Calculated properties

Formula, Space group, Case, Theory, Remark, Result
ordered Hf0.5Zr0.5O2, Pc, "magnesium-for-hafnium substitution adjacent to a tantalum-for-hafnium substitution, polar orthorhombic phase, Hf and Zr in alternate (001) planes, charge -2, spin 1/2, about C1 symmetry, nucleus: O with 1 Ta at 2.01 Å and 2 Zr at 2.07 to 2.15 Å, 2.01 Å from the atom with the most spin", PBEsol on HSE06 geometries, -, a_iso(¹⁷O) 2.45 MHz; ¹⁷O anisotropic hfi parameter (A∥ − a)/2 -2.02 MHz; net spin within the atom's Voronoi cell 0.021 electrons
rutile GeO2, P42/mnm, "silver-for-germanium substitution, charge -1, spin 1, about D2h symmetry, nucleus: O with 2 Ge at 1.82 to 1.84 Å and 1 Ag at 2.06 Å, 2.06 Å from the atom with the most spin, mean of 4 alike", PBEsol on HSE06 geometries, -, a_iso(¹⁷O) -34.9 MHz; ¹⁷O anisotropic hfi parameter (A∥ − a)/2 -14.5 MHz; oxygen-17 quadrupole coupling constant (QCC) 8.06 MHz; net spin within the atom's Voronoi cell 0.171 electrons
hexagonal La2O3, P-3m1, "Zr on La's site next to interstitial O, charge +2, spin 1/2, about C1 symmetry, nucleus: O with 4 La at 2.37 to 2.40 Å, 2.76 Å from the atom with the most spin", PBEsol on HSE06 geometries, -, a_iso(¹⁷O) -4.45 MHz; ¹⁷O anisotropic hfi parameter (A∥ − a)/2 -7.90 MHz; oxygen-17 quadrupole coupling constant (QCC) -0.61 MHz; net spin within the atom's Voronoi cell 0.051 electrons
alpha-Al2O3, R-3c, "Ca on Al's site next to La on Al's site, charge 0, spin 1/2, about C1 symmetry, nucleus: O with 4 Al at 1.85 to 1.99 Å, 2.58 Å from the atom with the most spin", HSE06 hybrid DFT, -, a_iso(¹⁷O) -2.73 MHz; ¹⁷O anisotropic hfi parameter (A∥ − a)/2 -3.83 MHz; oxygen-17 quadrupole coupling constant (QCC) 2.43 MHz; η_EFG 0.56; net spin within the atom's Voronoi cell 0.020 electrons; spin-up minus spin-down s occupation in the atom's PAW sphere 0.001 electrons
monoclinic O2Zr, P21/c, "gold-for-zirconium substitution, charge -2, spin 1/2, about C1 symmetry, nucleus: O with 3 Zr at 2.15 to 2.22 Å and 1 Au at 2.22 Å, 2.22 Å from the atom with the most spin", HSE06 hybrid DFT, -, a_iso(¹⁷O) -71.3 MHz; ¹⁷O anisotropic hfi parameter (A∥ − a)/2 -20.9 MHz; oxygen-17 quadrupole coupling constant (QCC) -2.70 MHz; η_EFG 0.29; net spin within the atom's Voronoi cell 0.125 electrons; spin-up minus spin-down s occupation in the atom's PAW sphere 0.009 electrons
alpha-quartz O2Si, -, "hafnium-for-silicon substitution adjacent to interstitial copper, charge +2, spin 1/2, about C1 symmetry, nucleus: O with 1 Si at 1.65 Å, 1 Hf at 2.00 Å and 1 Cu at 2.08 Å, 2.08 Å from the atom with the most spin", DD-PBE0 on HSE06 geometries, -, a_iso(¹⁷O) -31.0 MHz; ¹⁷O anisotropic hfi parameter (A∥ − a)/2 -7.84 MHz; oxygen-17 quadrupole coupling constant (QCC) 3.47 MHz; net spin within the atom's Voronoi cell 0.038 electrons
ferroelectric orthorhombic HfO2, -, "aluminum-for-hafnium substitution adjacent to a silicon-for-hafnium substitution, charge 0, spin 1/2, about C1 symmetry, nucleus: O with 1 Al at 1.89 Å and 2 Hf at 2.07 to 2.20 Å, 2.38 Å from the atom with the most spin", r2SCAN on HSE06 geometries, "a lower, rearranged state exists; the electron may be partly the host's own; in a test radical the isotropic part was over 25% off the all-electron value", a_iso(¹⁷O) -40.1 MHz; ¹⁷O anisotropic hfi parameter (A∥ − a)/2 -31.7 MHz
beta-Ga2O3, -, "magnesium-for-gallium substitution adjacent to a tin-for-gallium substitution, charge +1, spin 1/2, on the Ga site with 6 O at a mean 2.00 Å and the Ga site with 6 O at a mean 2.00 Å, about C1 symmetry, nucleus: O with 3 Ga at 1.85 to 1.93 Å, 2.76 Å from the atom with the most spin", r2SCAN on HSE06 geometries, in a test radical the isotropic part was over 25% off the all-electron value, a_iso(¹⁷O) -6.62 MHz; ¹⁷O anisotropic hfi parameter (A∥ − a)/2 -8.42 MHz
cubic Y2O3, Ia-3, "Ca on Y's site next to interstitial H, charge -1, spin 1/2, on the Y site with 6 O at a mean 2.28 Å, about C1 symmetry, nucleus: O with 4 Y at 2.26 to 2.31 Å and 1 H at 2.51 Å, 2.51 Å from the atom with the most spin", HSE06 hybrid DFT, this charge is never the stable one, a_iso(¹⁷O) -15.0 MHz; ¹⁷O anisotropic hfi parameter (A∥ − a)/2 -8.59 MHz; oxygen-17 quadrupole coupling constant (QCC) -0.85 MHz; η_EFG 0.67; net spin within the atom's Voronoi cell 0.049 electrons; spin-up minus spin-down s occupation in the atom's PAW sphere 0.002 electrons
B4 OZn, -, "copper-for-zinc substitution adjacent to a sodium-for-zinc substitution, charge 0, spin 1, about Cs symmetry, nucleus: O with 1 Cu at 1.93 Å and 3 Zn at 1.99 to 2.02 Å, 1.93 Å from the atom with the most spin", r2SCAN on HSE06 geometries, in a test radical the isotropic part was over 25% off the all-electron value, a_iso(¹⁷O) -8.94 MHz; ¹⁷O anisotropic hfi parameter (A∥ − a)/2 4.50 MHz
rock-salt MgO, -, "sodium-for-magnesium substitution, charge 0, spin 1/2, about Cs symmetry, nucleus: O with 6 Mg at 2.09 to 2.14 Å, 2.88 Å from the atom with the most spin", PBEsol on HSE06 geometries, "HSE06, which gave the structure, may spread the hole too far; its structure isn't quite that of the measured centre", a_iso(¹⁷O) -1.36 MHz; ¹⁷O anisotropic hfi parameter (A∥ − a)/2 -6.93 MHz; oxygen-17 quadrupole coupling constant (QCC) -0.72 MHz; net spin within the atom's Voronoi cell 0.044 electrons
Si2N2O, Cmc21, "F on O's site next to F on O's site, charge -1, spin 1/2, about Cs symmetry, nucleus: O with 2 Si at 1.63 to 1.64 Å, 3.86 Å from the atom with the most spin, mean of 2 alike", DD-PBE0 on HSE06 geometries, this charge is never the stable one, a_iso(¹⁷O) -4.27 MHz; ¹⁷O anisotropic hfi parameter (A∥ − a)/2 -0.26 MHz; oxygen-17 quadrupole coupling constant (QCC) -5.63 MHz; net spin within the atom's Voronoi cell 0.002 electrons
GaInO4Zn, P2/m, "tungsten-for-indium substitution adjacent to interstitial fluorine, Ga and Zn ordered in rows, charge +1, spin 1/2, on the In site with 6 O at a mean 2.19 Å, about Cs symmetry, nucleus: O with 1 W at 2.02 Å, 1 Zn at 2.08 Å and 2 In at 2.23 to 2.24 Å, 2.02 Å from the atom with the most spin, mean of 2 alike", DD-PBE0 on HSE06 geometries, sensitive to the k-mesh, a_iso(¹⁷O) -4.89 MHz; ¹⁷O anisotropic hfi parameter (A∥ − a)/2 -5.35 MHz; oxygen-17 quadrupole coupling constant (QCC) 1.57 MHz; net spin within the atom's Voronoi cell 0.049 electrons
rutile TiO2, P42/mnm, "F on O's site next to F on O's site, charge +1, spin 1/2, about C1 symmetry, nucleus: O with 3 Ti at 1.88 to 2.03 Å, 2.03 Å from the atom with the most spin", r2SCAN on HSE06 geometries, this charge is never the stable one; in a test radical the isotropic part was over 25% off the all-electron value, a_iso(¹⁷O) 3.73 MHz; ¹⁷O anisotropic hfi parameter (A∥ − a)/2 -1.89 MHz
hafnon (HfO4Si), -, "manganese-for-hafnium substitution, charge +2, spin 5/2, about Cs symmetry, nucleus: O with 1 Si at 1.64 Å and 1 Hf at 2.15 Å, 2.83 Å from the atom with the most spin, mean of 2 alike", PBEsol on HSE06 geometries, -, a_iso(¹⁷O) -7.16 MHz; ¹⁷O anisotropic hfi parameter (A∥ − a)/2 -15.7 MHz; oxygen-17 quadrupole coupling constant (QCC) -6.87 MHz; net spin within the atom's Voronoi cell 0.504 electrons